First-principles data

According to MACE-MPA-0 (machine-learned potential), a neutral Rh vacancy in Cu1 O4 Rh2 (Fd-3m) (28 atoms per supercell, pure elements as reference) has a defect formation enthalpy ΔHf of 1.27 eV.
At the r2SCAN+D3(BJ) level, a La atom occupying a Sr lattice site in Na2 O2 Sr1 (P-3m1) (1 of 6 replaced) (remark: doubtful) shows a net spin magnetization integrated over the cell of 0.055 Bohr magnetons and a largest local spin magnetic moment μ_spin of 0.001 Bohr magnetons.
At the PBEsol level, A15 Ti3Au shows a N(E) within ~0.4 eV of EF of 1.079 states/eV per atom.
According to HSE06, an Al atom occupying a Cu lattice site in chalcopyrite-type CuPN2 (1 of 8 replaced) has a calculated widest DOS gap near the Fermi level EF of 2.054 eV and a calculated HOMO-LUMO gap of 0.000 eV.
At the PBEsol+D3 level, the (0001) surface of BiF3 (P-3c1) (3.6 Å film) shows a CBM depth below vacuum of 4.57 eV.
At the M06-SX level, an Al atom occupying a Pb lattice site in alpha-PbO2 (1 of 8 replaced) shows a calculated widest DOS gap near the Fermi level EF of 1.113 eV, a calculated HOMO-LUMO gap of 1.113 eV, a net spin magnetization integrated over the cell of 1 Bohr magnetons and a largest local spin magnetic moment μ_spin of 0.469 Bohr magnetons. Experimentally, undoped PbO2 (β, P42/mnm) has an optical gap of 1.7 eV.
According to TM, C16 Ge1 Mg16 N31 (R3m) has a largest local spin magnetic moment μ_spin of 0.295 Bohr magnetons.
At the optB86b-vdW level, the (101) surface of PdNi2Al3 (P4/mmm) (5.5 Å film) shows a N(E) within ~0.2 eV of EF of 0.540 states/eV per atom.
According to r2SCAN+SOC, Au4 Pd3 (010) (Immm) (d_slab = 3.9 Å) has a work function Φ of 5.19 eV.
According to r2SCAN+SOC, Al3 Au1 Ru2 (110) (P4/mmm) (d_slab = 4.3 Å) (remark: doubtful: it includes the strain energy of another functional's geometry) has a specific surface energy of 1.94 J m⁻².
According to rVV10, a neutral Bi interstitial in PbBi2S4 (R-3m) (28-atom cell, from the pure elements) has a defect formation enthalpy ΔHf of 2.42 eV.
At the HSE06 level, the (11-20) surface of AuAg3In (R3m) (5.9 Å film) (remark: doubtful: it includes the strain energy of another functional's geometry) shows a specific surface energy of 0.68 J m⁻².
At the LDA level, a Si atom occupying a Ru lattice site in Al3 Ru2 (I4/mmm) (1 of 10 replaced) shows a N(E) within ~0.4 eV of EF of 0.317 states/eV per atom.
According to r2SCAN, Bi1 In3 Se6 (010) (P21/m) (d_slab = 6.2 Å) has an average nearest-neighbor distance ⟨dNN⟩ of 2.572 angstrom, a vertical distance between the film's topmost and bottommost nuclei of 4.637 angstrom and a shortest nearest-neighbor distance of 2.457 angstrom.
At the r2SCAN level, a Ta atom occupying a Nb lattice site (5-fold site) in tetragonal Nb4N3 (1 of 20 replaced) shows an energy of substitution of 0.12 eV.
According to PBEsol, Pd2 Sc1 Y1 (Fm-3m) has a mean atomic volume of 19.1 Å³/atom.
According to HSE06, Ag1 F2 Rb1 (10-10) (R-3m) (d_slab = 7.1 Å) has a valence band maximum below the vacuum level of 6.19 eV.
According to r2SCAN, a (100)-cut slab of Al1 Pt2 (thickness ~11 Å, Pd replacing the outermost Pt atoms) has a work function Φ of 4.38 eV.
According to PBEsol, a Ga atom occupying an In lattice site in In1 Mg2 Rh4 Ti1 (P4/mmm) (1 of 4 replaced) has an energy of substitution of -0.55 eV.
At the MS-PBEl level, a neutral Pd antisite on the Hf site in Hf1 Pd3 (Pm-3m) (simulation box of 32 atoms) (remark: doubtful) shows a N(E) within ~0.4 eV of EF of 0.412 states/eV per atom.
At the HSE06 level, Cr3 Os2 S8 W3 (P1) shows a mean atomic volume of 15.1 Å³/atom.
According to r2SCAN, Au3 Bi1 Sb1 Sn1 (Cmcm) has a ΔHf of -0.03 eV/atom.
At the PBEsol level, a neutral Y interstitial in Y8NSe3S3 (R-3m) (30-atom cell) shows a N(E) within ~0.4 eV of EF of 0.435 states/eV per atom.
According to HSE06, Bi1 P1 Ti2 (P63/mmc) (remark: doubtful: it includes the strain energy of another functional's geometry) has a ΔHf of -0.85 eV/atom.
According to PBEsol, K substituting for Ba in BaMgAu2Al2 (P-3m1) (1 in 9) has an energy of substitution of 1.31 eV.
According to r2SCAN+rVV10+SOC, Ge4Si9C (Cm) (remark: doubtful: it includes the strain energy of another functional's geometry) has a ΔHf of 0.11 eV/atom.
According to HSE06, a nanosheet of Cl3 Cr1 has a largest local spin magnetic moment μ_spin of 2.972 Bohr magnetons.
At the PBEsol+D3(BJ) level, Ga3 N1 P2 (010) (Imm2) (d_slab = 5.5 Å) shows a calculated lowest direct bandgap of 0.530 eV.
According to HSE12s, Ir3 Ta1 (0001) (R-3m) (d_slab = 11.1 Å) has a N(E) within ~0.2 eV of EF of 0.529 states/eV per atom.
According to PBEsol, a neutral I antisite on the Mn site in I6 Mn1 Rb2 (Fm-3m) (simulation box of 36 atoms) has a net spin magnetization integrated over the cell of 10 Bohr magnetons and a largest local spin magnetic moment μ_spin of 3.553 Bohr magnetons.
At the LDA level, Cu1 Ge2 Ir1 La1 (I-4m2) shows a N(E) within ~0.2 eV of EF of 0.688 states/eV per atom.
At the HSE06 level, a neutral S vacancy (site 2 of 3) in Pb6 S5 Te1 (C2/m) (36 atoms per supercell, pure elements as reference) (remark: doubtful: it includes the strain energy of another functional's geometry) shows a defect formation enthalpy ΔHf of 2.29 eV.